DFT results

formula; symmetry; method; remark; ω_max(Γ) [1/cm]
NbFe4Co; F-43m; PET-OMat-S (machine-learned potential); without LO-TO splitting; 400
HgZn2S2Se; P3m1; DFT (LDA); without LO-TO splitting; 326
C10H24N2NiO6; C2; rVV10; without LO-TO splitting; 3376
C4Br6; C2/m; rVV10; without LO-TO splitting; 2201
Zn2Au3Cu3Ba8; No. 1; PET-OMat-S (machine-learned potential); without LO-TO splitting; 129
strontium plumbate; No. 221; hybrid DFT (HSE06); without LO-TO splitting; 638
Zn4Mg3Si2; No. 189; DFT-PBEsol; without LO-TO splitting; 303
Ge5S2SeTe2; No. 12; PET-OMat-S (machine-learned potential); without LO-TO splitting; 176
La2Si2O7; C2/m; DFT-PBEsol; without LO-TO splitting; 1001
Ta5ZrC4; No. 156; PET-OMAD-S (machine-learned potential); without LO-TO splitting; 669
Ga4Ta2Sc; No. 139; MACE-MPA-0 (machine-learned potential); without LO-TO splitting; 199
Pb3Pt2; No. 164; DFT-PBEsol; without LO-TO splitting; 119